GGA-PBEsol predicts that orthorhombic CuIrN$_{4}$ [Cmmm] has a formation energy of 1.31 eV/atom.
PET-OMat-S (machine-learned potential) predicts that tetragonal GaZnCr$_{4}$ [P4/nmm] (remark: not the ground state) has a volume of 12.8 Å³/atom.